Computed values

a bilayer of α-In2Se3-type In2S3 (fourfold side up) on α-In2Se3-type In2S3 (fourfold side down) in AbBcA BaCcB stacking, at +4% biaxial strain, sites lettered from the bottom, anions in capitals
functional: rev-vdW-DF2
remark: not checked against measurements
valence band maximum relative to the vacuum above: -5.572 eV
conduction band minimum relative to the vacuum above: -5.164 eV

bilayer of H-MoSeTe (Se-Mo-Te from the bottom) on H-MoSeTe (Te-Mo-Se from the bottom) in AbA BaB stacking, sites lettered from the bottom, anions in capitals
functional: r²SCAN+rVV10
remark: not checked against measurements
valence band maximum relative to the vacuum above (at Γ): -4.399 eV
share of the valence band maximum on layer 1 from the bottom: 50 %
share of the valence band maximum on layer 2 from the bottom: 50 %
conduction band minimum relative to the vacuum above (at K): -3.572 eV
share of the conduction band minimum on layer 1 from the bottom: 50 %
share of the conduction band minimum on layer 2 from the bottom: 50 %